Simulation summary

crystal	space group	functional	resistivity times mean free path along worst axis [×10⁻¹⁶ Ω m²]	spin polarisation of current [%]
MnPd7Sb2	I4/mmm, tetragonal	r2SCAN	17.9	19